DFT results

Si0.5Ge0.5(100) with all dimers as OH–Si–Ge–H, alternating in orientation along the row, Al atom (in C5H13AlO; bonded to 2 C and O, and to O of the surface) of reacted AlMe2(OiPr) (turned into C5H14AlO2 (with OH from the slab, on Si)), surface concentration Γ = 0.82 nm⁻² by r²SCAN+rVV10 (remark: one random arrangement of the alloy; other products may be lower) => d_min(Al–C) 1.96 Å, max. Al-C bond distance 1.98 Å, Al–O bond length 1.98 Å, adsorbate–substrate bond distance d(Al–O) 1.77 Å, height above the topmost non-hydrogen atom of the adsorbate-free surface 1.6 Å